Ho$_4$OsZn$_3$ [No. 123]; r²SCAN; heat of formation: -0.39 eV per atom
InSnCl$_5$ [No. 4]; HSEsol; heat of formation: -1.09 eV per atom
K$_2$Cu$_3$Mn$_3$O$_{12}$ [No. 3]; r2SCAN+U; heat of formation: -1.43 eV per atom
Ba$_3$HgTa$_2$O$_9$ [No. 165]; r2SCANh; heat of formation: -2.90 eV per atom
LuOF [No. 129]; r2SCAN+rVV10; heat of formation: -4.17 eV per atom
K$_3$Au$_5$ [No. 194]; r²SCAN; heat of formation: -0.33 eV per atom
LiScTe2 [P-3m1]; r²SCAN; heat of formation: -1.40 eV per atom
YbGa$_4$ [No. 12]; r²SCAN; heat of formation: -0.43 eV per atom
PbHfO4 [P21212]; r²SCAN; heat of formation: -2.35 eV per atom
Ni$_2$ZnAl$_2$ [No. 164]; r²SCAN; heat of formation: -0.45 eV per atom
Ni$_8$O$_9$ [No. 139]; r2SCAN+U; heat of formation: -1.09 eV per atom
AlPS$_4$ [No. 112]; r2SCAN+rVV10; heat of formation: -0.65 eV per atom
CoCrCl$_4$ [No. 18]; r2SCAN+U+rVV10; heat of formation: -1.17 eV per atom
CaMgTe$_2$ [No. 122]; r2SCAN+rVV10; heat of formation: -1.30 eV per atom
YFeCo$_4$ [No. 65]; r²SCAN; heat of formation: -0.09 eV per atom
Nb$_2$N [No. 141]; r²SCAN; heat of formation: -0.95 eV per atom; vs measured: Nb2N (β, hexagonal, L'3 type, P63/mmc): formation enthalpy -61.1 kcal/mol (298 K)